A Ga atom (bonded to 4 O; 3.62 Å from the defect) at an O vacancy (charge +2; the missing O was bonded to 2 Ga and 1 Zn; nearest metals Ga at 2.7 Å, Ga at 3.2 Å, Ga at 3.3 Å, Zn at 3.4 Å and Ga at 3.5 Å) in amorphous Ga-Zn mixed oxide with a molar Ga-to-Zn ratio of 1:1 was studied in HSE06 on r²SCAN geometries (remark: such values missed their lab check; a learned potential made the glass; includes a lasting rearrangement of the glass), where its ⁷¹Ga NMR quadrupolar coupling parameter C_Q equals -20.0 MHz.
Within r²SCAN on HSE06 geometries, the nitrogen-hydrogen pair (N(O)–H(i)) in theta-Al2O3 (charge -1, spin 1/2, on the O site with 3 Al at a mean 1.83 Å, about Cs symmetry, nucleus: Al with 6 O at 1.82 to 2.01 Å, 4.1 Å from the atom with the most spin, mean of 2 alike) (remark: this charge is never the stable one; the isotropic part lacks core polarization) is found to have a ²⁷Al isotropic hyperfine coupling constant of 42.6 MHz and an axial part b of the aluminum-27 hyperfine interaction (A∥ = A_iso + 2b) of 1.24 MHz.